## Cs2N3I (P4/mbm)
DFT (r2SCAN) results
bulk elastic modulus: 15 GPa

## Sr2TiPtO6 (Fm-3m)
DFT (PBEsol) results
computed VBM–CBM gap: 1.1 eV

## C9H8ClNO3 (No. 2)
TASK results
computed direct band gap: 3.857 eV

## ordered ZnS0.25Se0.75 (No. 38), -1.5% uniaxial strain along [010], other dimensions held
LMBJ results
me*: 0.22 m0